Simulation summary

We ran r²SCAN+rVV10 on KTlSn₂Cl₆ [C2/c] and found that its Bader volume averaged over K sites is 20.8 Å3, its Bader volume averaged over Tl sites is 29.7 Å3, its Bader volume averaged over Sn sites is 25.3 Å3 and its Bader volume averaged over Cl sites is 31.6 Å3.
When Ba2Cu3F12 [P-1] is calculated with r2SCAN, the Bader volume averaged over Ba sites is 23.3 Å3, the Bader volume averaged over Cu sites is 7.4 Å3 and the Bader volume averaged over F sites is 12.9 Å3.
When Sc₅Co₄Au [P4/mmm] is calculated with r2SCAN, the Bader volume averaged over Sc sites is 10.9 Å3, the Bader volume averaged over Co sites is 20.7 Å3 and the Bader volume averaged over Au sites is 26.0 Å3.
When V₂RhPt [P4/mmm] is calculated with r2SCAN, the Bader volume averaged over V sites is 9.8 Å3, the Bader volume averaged over Rh sites is 16.5 Å3 and the Bader volume averaged over Pt sites is 19.1 Å3.
We ran r²SCAN+rVV10 on C₂₅H₂₄AgN₈O₃P [P1] and found that its Bader volume averaged over Ag sites is 22.6 Å3, its Bader volume averaged over C sites is 11.0 Å3, its Bader volume averaged over P sites is 11.6 Å3, its Bader volume averaged over O sites is 16.1 Å3, its Bader volume averaged over N sites is 13.6 Å3 and its Bader volume averaged over H sites is 6.2 Å3.
When Rh₂CuAl₈ [C2/m] is calculated with r2SCAN, the Bader volume averaged over Rh sites is 33.1 Å3, the Bader volume averaged over Cu sites is 20.2 Å3 and the Bader volume averaged over Al sites is 9.5 Å3.
When AgSn₃Te₄ [I4/mmm] is calculated with r²SCAN+rVV10, the Bader volume averaged over Ag sites is 21.9 Å3, the Bader volume averaged over Sn sites is 24.3 Å3 and the Bader volume averaged over Te sites is 35.2 Å3.
When La₂Cu₃InAl₄ [P4̄m2] is calculated with r2SCAN, the Bader volume averaged over La sites is 22.8 Å3, the Bader volume averaged over Cu sites is 23.4 Å3, the Bader volume averaged over In sites is 27.1 Å3 and the Bader volume averaged over Al sites is 13.8 Å3.
When Y2PtSb [Amm2] is calculated with r²SCAN+rVV10, the Bader volume averaged over Y sites is 16.1 Å3, the Bader volume averaged over Pt sites is 32.8 Å3 and the Bader volume averaged over Sb sites is 33.6 Å3.
When La2Ir4Ga3Sb [P-4m2] is calculated with r2SCAN, the Bader volume averaged over La sites is 20.8 Å3, the Bader volume averaged over Ir sites is 23.7 Å3, the Bader volume averaged over Ga sites is 13.5 Å3 and the Bader volume averaged over Sb sites is 19.6 Å3.
We ran r²SCAN+rVV10 on Eu2Cl5 [C2/c] and found that its Bader volume averaged over Eu sites is 17.8 Å3 and its Bader volume averaged over Cl sites is 27.8 Å3.
We ran r²SCAN+rVV10 on CsRbTl₂Cl₈ [I4̄] and found that its Bader volume averaged over Cs sites is 36.4 Å3, its Bader volume averaged over Rb sites is 27.8 Å3, its Bader volume averaged over Tl sites is 20.8 Å3 and its Bader volume averaged over Cl sites is 34.5 Å3.